Calculated properties

Formula & Symmetry & Functional & Remark & Energy relative to the P63/m structure [meV/atom] \\
\hline
ScI3 & Cmcm, no. 63 & SCAN+rVV10 & doubtful: it includes the strain energy of another functional's geometry & -16.09 \\